Within HSE06 on r2SCAN geometries, a Zn atom (bonded to 4 O; 3.53 Å from the defect) at an O vacancy (charge +2; the missing O was bonded to 3 In and 1 Ga; nearest metals In at 2.0 Å, Ga at 2.2 Å, In at 2.4 Å, In at 2.8 Å and Zn at 3.5 Å) in amorphous InGaZnO4 of low density (4.75 g/cm³) (remark: such values missed their lab check; a learned potential made the glass) is found to have a ⁶⁷Zn NMR quadrupolar coupling parameter C_Q of -18.7 MHz.

A Zn atom (bonded to 4 O; 3.97 Å from the defect) at an O vacancy holding one H (charge -1; as H on metal; the missing O was bonded to 1 In and 3 Zn; nearest metals Zn at 1.6 Å, Zn at 1.8 Å, In at 2.0 Å, Zn at 2.1 Å and Zn at 3.5 Å) in amorphous In-Ga-Zn-O (In:Ga:Zn = 1:1:4) was studied in LAK on r2SCAN geometries (remark: such values missed their lab check; a learned potential made the glass; it may ionize in a larger cell; metals trap two of the electrons, and in HSE06 such forms are almost never as stable as charge +1), where its ⁶⁷Zn NMR quadrupolar coupling parameter C_Q equals 30.0 MHz.

Within LAK on r2SCAN geometries, a Zn atom (bonded to 5 O at 2.00 to 2.18 Å) in amorphous oxide of In and Zn in the atomic ratio 1:5 (no defects, quench #2) (remark: such values missed their lab check; a learned potential made the glass) is found to have a ⁶⁷Zn NMR quadrupolar coupling parameter C_Q of 17.6 MHz.

Within r2SCAN, a Zn atom (bonded to 5 O; 3.81 Å from the defect) at an O vacancy holding one H (charge -1; as H on metal; the missing O was bonded to 2 Ga and 1 Zn; nearest metals Ga at 1.8 Å, Zn at 2.0 Å, Ga at 2.4 Å, Zn at 2.5 Å and Zn at 3.1 Å) in amorphous In-Ga-Zn oxide (In:Ga:Zn = 1:3:6) (remark: such values missed their lab check; a learned potential made the glass; it may ionize in a larger cell; metals trap two of the electrons, and in HSE06 such forms are almost never as stable as charge +1) is found to have a ⁶⁷Zn NMR quadrupolar coupling parameter C_Q of 20.1 MHz and an EFG tensor asymmetry of 0.80.

A Zn atom (bonded to 4 O; 2.96 Å from the defect) at interstitial H (charge -1; as H on metal; nearest metals Zn at 1.6 Å, Zn at 1.9 Å, In at 2.9 Å, Zn at 3.0 Å and Zn at 3.0 Å) in amorphous oxide of In and Zn in the atomic ratio 1:3 was studied in LAK on r2SCAN geometries (remark: such values missed their lab check; a learned potential made the glass; usually not the lowest form at this charge), where its ⁶⁷Zn NMR quadrupolar coupling parameter C_Q equals -22.7 MHz.

A Zn atom (bonded to 4 O; 2.68 Å from the defect) at an O vacancy (charge +2; the missing O was bonded to 1 In and 2 Zn; nearest metals In at 2.4 Å, Zn at 2.4 Å, Zn at 2.7 Å, In at 3.6 Å and In at 3.7 Å) in amorphous oxide of In and Zn in the atomic ratio 5:1 was studied in r2SCAN (remark: such values missed their lab check; a learned potential made the glass), where its ⁶⁷Zn NMR quadrupolar coupling parameter C_Q equals -23.5 MHz and its EFG tensor asymmetry equals 0.82.

A Zn atom (bonded to 5 O; 3.76 Å from the defect) at interstitial H (charge +1; as a hydroxyl; nearest metals Ga at 2.5 Å, In at 2.7 Å, Ga at 2.8 Å, In at 3.1 Å and Ga at 3.2 Å) in amorphous In-Ga-Zn-O (In:Ga:Zn = 1:4:1) was studied in r2SCAN (remark: such values missed their lab check; a learned potential made the glass; the sign means little, as η is near 1), where its ⁶⁷Zn NMR quadrupolar coupling parameter C_Q equals -25.8 MHz and its EFG tensor asymmetry equals 0.98.

Within HSE06 on r2SCAN geometries, a Zn atom (bonded to 4 O at 1.91 to 2.08 Å) (the higher in coupling of 2 such) in amorphous oxide of In and Zn in the atomic ratio 1:2 (no defects, quench #2) (remark: such values missed their lab check; a learned potential made the glass) is found to have a ⁶⁷Zn NMR quadrupolar coupling parameter C_Q of 22.9 MHz.